First-principles data

Task: estimate the r2SCAN on HSE06 geometries result for N on the B site (NB) in h-boron nitride (space group P63/mmc, #194) (at the measured lattice, charge -1, spin 1/2, about Cs symmetry, nucleus: N with 2 N at 1.42 Å, part of the defect and with the most spin) (remark: a lower, rearranged state exists).
Answer: quadrupole coupling eQVzz/h of ¹⁴N 4.86 MHz and net spin on the atom (in its Voronoi cell) 0.593 electrons

Q: What does r2SCAN+rVV10 give for one Ta atom on free-standing pristine monolayer MoS2 in the 1H phase, under 2% biaxial tension (remark: not checked against measurements; a trap on the path costs more to leave)?
A: The barrier to pass through the sheet from where it lands is 0.49 eV.